Simulation summary

tetragonal CdMoZr$_2$ (P4/mmm); PBEsol+SOC (remark: doubtful: it includes the strain energy of another functional's geometry); ΔH$_f$ -0.12 eV atom⁻¹
orthorhombic FeGaMn$_{14}$ (Amm2); r²SCAN (remark: doubtful); ΔH$_f$ 0.00 eV atom⁻¹
C3H9Br2ISe (C2/c); HSE06; ΔH$_f$ -0.24 eV atom⁻¹
tetragonal AlGaIr$_4$Mn$_2$ (P4/mmm); LDA; ΔH$_f$ -0.34 eV atom⁻¹
monoclinic O$_8$Ta$_2$W (Cm); WC (remark: doubtful: it includes the strain energy of another functional's geometry); ΔH$_f$ -2.66 eV atom⁻¹
cubic Bi$_6$In$_2$N (Fm$\bar{3}$m); r²SCAN; ΔH$_f$ 0.45 eV atom⁻¹
rhombohedral LiO$_6$RhSi$_2$ (R3); SOGGA; ΔH$_f$ -2.07 eV atom⁻¹
HfPd2 (I4/mmm); RPA@PBEsol (remark: doubtful: it includes the strain energy of another functional's geometry); ΔH$_f$ -0.83 eV atom⁻¹
tetragonal Ag$_5$Sc$_2$ (I4/mmm); MACE-MPA-0 (machine-learned potential); ΔH$_f$ -0.09 eV atom⁻¹
orthorhombic BeCu$_2$S$_4$Si (Ama2); PET-OMAD-S (machine-learned potential); ΔH$_f$ -0.64 eV atom⁻¹
cubic NNiV$_3$ (Pm$\bar{3}$m); r²SCAN (remark: doubtful: a missing or small moment may come from starting with too little spin, or none); ΔH$_f$ -0.59 eV atom⁻¹
orthorhombic BGaIr$_2$ (Cmcm); MS1 (remark: doubtful: it includes the strain energy of another functional's geometry); ΔH$_f$ -0.25 eV atom⁻¹
triclinic Hf$_3$Rh$_4$Si$_4$Ti (P$\bar{1}$); PBEsol; ΔH$_f$ -1.09 eV atom⁻¹
rhombohedral CSn (R3m); revTPSS (remark: doubtful: it includes the strain energy of another functional's geometry); ΔH$_f$ 0.64 eV atom⁻¹
monoclinic Ag$_3$AuZn (Cm), ordered Cm structure with 56% unlike-atom pairs; N12 (remark: doubtful: it includes the strain energy of another functional's geometry); ΔH$_f$ -0.06 eV atom⁻¹
Fe6Al2GaB6 (C2/m); SOGGA (remark: doubtful: it includes the strain energy of another functional's geometry); ΔH$_f$ -0.44 eV atom⁻¹
orthorhombic BaBi$_2$Ti (Cmcm); LDA (remark: doubtful: it includes the strain energy of another functional's geometry); ΔH$_f$ -0.46 eV atom⁻¹
orthorhombic AuPd$_2$PtZn (Cmcm); vdW-DF-C09 (remark: doubtful: it includes the strain energy of another functional's geometry); ΔH$_f$ -0.23 eV atom⁻¹
tetragonal BaCaSb (P4/nmm); r²SCAN; ΔH$_f$ -1.01 eV atom⁻¹
tetragonal GeWZr (I4/mmm); MACE-MPA-0 (machine-learned potential); ΔH$_f$ -0.46 eV atom⁻¹
GeSbS (C2/m); MACE-MPA-0 (machine-learned potential) (remark: doubtful: it includes the strain energy of another functional's geometry); ΔH$_f$ -0.10 eV atom⁻¹
rhombohedral Br$_2$Cl$_4$CsRb (R$\bar{3}$m); LDA; ΔH$_f$ -1.66 eV atom⁻¹
Ti3TaNb2GeSi2 (Cm); HSE06 (remark: doubtful: it includes the strain energy of another functional's geometry); ΔH$_f$ -0.71 eV atom⁻¹
orthorhombic As$_3$Ga$_2$In$_3$Sb$_2$ (Imm2); MACE-MPA-0 (machine-learned potential); ΔH$_f$ -0.20 eV atom⁻¹
GeSnS2Te2 (P-3m1); LDA (remark: doubtful: it includes the strain energy of another functional's geometry); ΔH$_f$ -0.10 eV atom⁻¹
Hf2Pt3Cu3 (Pmmm); r²SCAN; ΔH$_f$ -0.59 eV atom⁻¹
Ta3ZnN (Cmcm); r2SCAN+SOC (remark: doubtful: it includes the strain energy of another functional's geometry); ΔH$_f$ -0.62 eV atom⁻¹
triclinic AsB$_5$P$_2$Sb$_2$ (P1), ordered P1 structure with 56% unlike-atom pairs; r²SCAN; ΔH$_f$ -0.02 eV atom⁻¹
orthorhombic Co$_3$MnNi$_3$V (Amm2); PBEsol; ΔH$_f$ -0.11 eV atom⁻¹
monoclinic FeHf$_5$ (C2/m); vdW-DF-C09 (remark: doubtful: it includes the strain energy of another functional's geometry); ΔH$_f$ -0.05 eV atom⁻¹
monoclinic Fe$_3$Mo$_2$Ni$_4$ (C2/m); SevenNet-l3i5 (machine-learned potential); ΔH$_f$ -0.07 eV atom⁻¹
hexagonal AlCo$_3$MoV$_3$ (P$\bar{6}$m2); PBEsol; ΔH$_f$ 0.02 eV atom⁻¹